First-principles data

* near-interface O interstitial in the o-Hf₀.₅Zr₀.₅O₂(100)/a-Al₂O₃ stack, 0.6 Å into the orthorhombic Hf0.5Zr0.5O2 from interface 1, bonded to 1 Hf + 1 O + 1 Zr at charge 0, bonded to 2 Al + 1 Hf + 1 Zr at charge -2: HSE06 (remark: one site in one model; a metastable level; the defect moves or rebonds away from this site; this method missed its lab check; includes rebonding) mass-weighted displacement ΔQ between the charge states (0/-1) 11.2 amu^½ Å
* oxygen interstitial close to the amorphous HfO₂/amorphous InGa₃Zn₂O₈ interface, 0.7 Å from interface 1 in a-HfO₂, bonded to 1 O for q = +2 and to 2 Hf + 2 Zn for q = -2: HSE06 (remark: one site in one model; includes a wider rearrangement of the stack; not converged with the cell's size; this method missed its lab check; includes rebonding) mass-weighted displacement ΔQ between the charge states (0/-2) 12.7 amu^½ Å
* indium interstitial close to the amorphous Al₂O₃/amorphous InGa₃Zn₂O₈ interface, z = 4.9 Å into a-Al₂O₃ (z = 0 at interface 2), nearest bonded atoms 5 O at q = +3 and 2 O at q = +1: HSE06 (remark: one site in one model; one charge is only metastable; includes a wider rearrangement of the stack; the defect moves or rebonds away from this site; this method missed its lab check; includes rebonding) mass-weighted displacement ΔQ between the charge states (+3/+1) 15.3 amu^½ Å
* bixbyite In2O3 (space group Ia-3), C on O's site, net spin 1 μB at charge +5 and 0 μB at charge +4, in a metastable form at charge +4: r²SCAN (remark: it has rearranged away from the named sites; one charge is never the lowest (negative U); the same atoms are lower as another defect; an unsure charge correction) mass-weighted displacement ΔQ between the charge states (+5/+4) 4.07 amu^½ Å, largest displacement of an atom between the charge states (+5/+4) 0.26 Å
* alpha-Ge, As–vacancy complex (As_Ge–V_Ge), spin state with total moment 1 μB for defect charge -2 and 0 μB for defect charge -3: HSE06 (remark: less sure for a partly filled level) mass-weighted displacement ΔQ between the charge states (-2/-3) 1.60 amu^½ Å, largest displacement of an atom between the charge states (-2/-3) 0.06 Å
* β-Si₃N₄, C–C complex (C_Si–C_Si), μ_tot(q = +1) = 1 μB, μ_tot(q = 0) = 0 μB, q = 0 in a metastable atomic configuration: HISS (remark: the pair isn't bound at some charges) mass-weighted displacement ΔQ between the charge states (+1/0) 0.97 amu^½ Å, largest displacement of an atom between the charge states (+1/0) 0.13 Å
* 4H-SiC, Cl–F complex (Cl_C–Fᵢ), C(h) site, total magnetization 1 μ_B (q = +1) and 0 μ_B (q = 0): HSE06 mass-weighted displacement ΔQ between the charge states (+1/0) 0.92 amu^½ Å, largest displacement of an atom between the charge states (+1/0) 0.12 Å
* wurtzite GaN, Al–vacancy complex (Al_Ga–V_Ga), spin state with total moment 3 μB for defect charge 0 and 2 μB for defect charge -1: HSE06 (remark: the spin is unsure) mass-weighted displacement ΔQ between the charge states (0/-1) 1.63 amu^½ Å, largest displacement of an atom between the charge states (0/-1) 0.11 Å